Computed values

Calculations on the (001) surface of ThSb2 in P4/nmm with PBE yield a surface energy of 0.6 J/m².
With r2SCAN, we obtain for the (0001) surface of PrCuSi in P6_3/mmc a surface energy of 1.7 J/m².